DFT results

PBE0-D3(BJ)/SMD//B3LYP-D4 gives the aqueous cleavage of the Si-O bond of Si(NH2)3-OSiH3 (a cluster model of silicon oxynitride) by water (3 further explicit waters, in pure water, associative path) (remark: this method missed its lab check; probably overstates the barrier, as another protonated group would leave first) a Gibbs energy of activation at 25 °C taken as the largest increase from the reactants or any preceding minimum on or off the reaction path of 76.5 kJ/mol and a base-10 logarithm of the per-bond Eyring rate (s⁻¹) in neat water at 25 °C of -0.6.

PBEsol on HSE06 geometries gives interstitial F adjacent to Al incorporated on the Hf sublattice in monoclinic HfO2 in P2_1/c, #14 (charge -1, spin 1/2, about C1 symmetry, nucleus: O with 3 Hf at 2.06 to 2.13 Å, 2.49 Å from the atom with the most spin) (remark: this charge is never the stable one; the sign means little, as η is near 1) a C_Q(¹⁷O) of -0.78 MHz.

DD-RSH-CAM predicts that interstitial Ta in h-BN in P63/mmc (remark: a lower state may be missing; this method missed its lab check on levels) has a PL FWHM (300 K, hole capture, initial charge 0) of 0.59 eV.

HSE06 predicts that interstitial Pt in alpha-quartz SiO2 (lowest-energy structure taken separately for each charge) (remark: energies and stresses disagree on it; not checked against measurements) has a relaxation volume (charge state +2, electron reservoir at the VBM) of 10.4 Å^3 and a relaxation volume for q = +2, E_F at the CBM of 44.1 Å^3.

PBEsol ΔSCF on r2SCAN geometries predicts that Al on Zn's site next to a vacancy of Zn in InGaZnO4 in P2/m (Ga and Zn ordered in rows, charge -1, atom: Al with 5 O at 1.81 to 1.97 Å, part of the defect) (remark: such values missed their lab check, which had only other elements) has an Al 2p core-level shift with respect to Al_Ga in the 0 charge state of -0.20 eV.

RPBE on r2SCAN geometries gives Cu diffusion by exchange with a vacancy in Ti in P6_3/mmc, #194 (substitutional on the Ti site, paired with V_Ti) (remark: not checked against measurements) a migration barrier within the (001) plane of 0.76 eV, an upper limit on the migration energy for diffusion in all three dimensions of 0.93 eV, a highest transition-state energy among the impurity hops, referenced to the ground-state impurity–vacancy complex of 0.76 eV and a vacancy–solute binding energy, positive for attraction of 0.06 eV.

ωB97M-V//ωB97X-D3(BJ) gives the gas-phase dissociative electron attachment e⁻ + SnCl2(OMe) → SnCl(OMe)⁻ + Cl (remark: not checked against measurements) a thermochemical threshold at 0 K of 0.71 eV.

r2SCAN+rVV10//rev-vdW-DF2 gives the reaction CNH2* → CNH* + H* on Si-terminated ZrSi2(021) (axes c < a < b) (remark: not checked against measurements) a Δ_rE for separately adsorbed species of -0.40 eV.

HSE06 on r2SCAN geometries gives an H atom (neighbours In at 1.82 Å (which has 4 O), In at 2.02 Å (4 O); nearest O at 2.48 and 2.56 Å) at interstitial H (charge -1; as H on metal; nearest metals In at 1.8 Å, In at 2.0 Å, Ga at 2.8 Å, Zn at 3.3 Å and Zn at 3.4 Å) in amorphous In-Ga-Zn oxide (In:Ga:Zn = 4:2:3) (remark: such values missed their lab check, which had only other elements; a learned potential made the glass; usually not the lowest form at this charge; includes a lasting rearrangement of the glass) a ²H quadrupole coupling constant C_Q of 0.060 MHz and an electric field gradient asymmetry parameter of 0.23.

r2SCAN+rVV10 gives a free-standing (100) film of 6 cation layers cut from cubic (Fm-3m) ZrO2 (bare, held to its symmetry) (remark: not checked against measurements; keeps its phase only while its symmetry is held) an average net cation charge from Bader analysis in cation layer 1 from the surface, mean of both surfaces of 2.57 e, an average net cation charge from Bader analysis in cation layer 2 from the surface, mean of both surfaces of 2.70 e and an average net cation charge from Bader analysis in cation layer 3 from the surface, mean of both surfaces of 2.71 e.

r2SCAN-D4//ωB97X-D3(BJ) gives the gas-phase dissociative ionization e⁻ + AlMe2(PH3) → AlMe2 + PH3⁺ + 2 e⁻ (remark: not checked against measurements) a thermochemical threshold at 0 K of 10.19 eV.

LAK on r2SCAN geometries predicts that an O atom (neighbours In at 2.09 Å (which has 5 O), In at 2.12 Å (6 O), In at 2.17 Å (6 O), In at 2.30 Å (5 O); 2.61 Å from the defect) at interstitial H (charge -1; as H on metal; nearest metals In at 1.9 Å, In at 2.0 Å, In at 2.9 Å, In at 3.1 Å and In at 3.1 Å) in glassy In2O3 (remark: such values missed their lab check; a learned potential made the glass; usually not the lowest form at this charge) has a ¹⁷O quadrupolar coupling constant C_Q of -3.23 MHz and an electric field gradient asymmetry parameter of 0.71.

transition-state theory on rev-vdW-DF2//r2SCAN+rVV10 gives the reaction Si-H* + Ru(EtCp)2 → Si-Ru(EtCp)* + EtCpH (Ru(EtCp)2 = bis(ethylcyclopentadienyl)ruthenium) at a full inhibitor layer of (dimethylamino)trimethylsilane (bound by SiMe3(NMe2) + H* → SiC3H9* + C2H7N; 3.4 per nm²) on OH/H-terminated Si(100)-(2×1) (one of each per dimer, all OH on the same side of the dimer row) (1.18 nm² supercell, gas pressure 10 Pa) (remark: not checked against measurements; crowded by its periodic images; from a constrained structure, not a true saddle; with estimated vibrations) a common logarithm of the forward reaction rate coefficient (per second, from the adsorbed state) at 250 °C of -63.0.

r2SCAN+rVV10 predicts that Bi adatom on a freestanding GaSe monolayer (remark: the same atoms are lower as another defect; such values missed their lab check) has a transition level ε(2−/1−) measured from the VBM of 3.19 eV, a transition level ε(2−/1−) measured down from the CBM of -0.60 eV and a vacuum-aligned ε(-1/-2) of -2.89 eV.

transition-state theory on optB88-vdW//r2SCAN+rVV10 gives the reaction [C4H9O3P]H* + RuCp2 → [C4H9O3P]Ru(C5H5)* + CpH (RuCp2 = bis(cyclopentadienyl)ruthenium) at a full inhibitor layer of butylphosphonic acid (bound by BuPO3H2 → PC4H10O3* + ½ H2; 5.4 per nm²) on bare (111) face of copper (1.48 nm² supercell, gas pressure 10 Pa) (remark: not checked against measurements; from a constrained structure, not a true saddle; with estimated vibrations) a common logarithm of the forward reaction rate coefficient (per second, from the adsorbed state) at 250 °C of -44.3.

r2SCAN+rVV10 gives Ca/Zr co-doped rocksalt AlN with 16.7% Ca and 16.7% Zr on the cation sites (cell and ions relaxed to zero stress, single Al32Ca8Zr8N48 SQS cell) an effective coordination number of N of 4.7 and a mean bond length around N of 2.072 Å.